At the r²SCAN+rVV10 level, one Rh atom on free-standing monolayer 1H-MoSe2 with one Mo vacancy (at its deepest site) shows a vertical distance from the sheet midplane of 0.00 Å, a net Bader charge of Rh of 0.20 e, an atomic moment of rhodium by Hirshfeld analysis of 0.16 μ_B, a total magnetic moment of 1 μ_B, a r$_{min}$(Rh–Se) of 2.44 Å and a r$_{min}$(Rh–Mo) of 3.07 Å.
At the r²SCAN+rVV10 level, single Al atom on free-standing graphene with a six-atom vacancy (one ring removed) whose 6 edge atoms are each terminated by one F (saddle-point geometry for through-sheet diffusion) shows a vertical distance from the sheet midplane of 1.49 Å, a net Bader charge of Al of 1.55 e, an atomic moment of aluminum by Hirshfeld analysis of 0.58 μ_B, a total magnetic moment of 1 μ_B, a r$_{min}$(Al–F) of 1.90 Å and a r$_{min}$(Al–C) of 2.00 Å.
According to r²SCAN+rVV10, single Zr atom on S-deficient freestanding monolayer 1T-HfS$_{2}$, with a closest pair of S atoms removed from the top and bottom surfaces (saddle-point geometry for through-sheet diffusion) has a vertical distance from the sheet midplane of 0.58 Å, a net Bader charge of Zr of 1.61 e, a r$_{min}$(Zr–S) of 2.44 Å, a r$_{min}$(Zr–Hf) of 3.01 Å and a sheet deformation energy of 3.32 eV.
At the r²SCAN+rVV10 level, an Sn adatom on suspended graphene with a double vacancy in which 4 of the edge carbons are substituted by O (saddle-point geometry for through-sheet diffusion) shows a vertical distance from the sheet midplane of 0.02 Å, a net Bader charge of Sn of 1.30 e, an atomic moment of tin by Hirshfeld analysis of 0.00 μ_B, a total magnetic moment of 0 μ_B, a r$_{min}$(Sn–O) of 2.12 Å and a r$_{min}$(Sn–C) of 2.14 Å.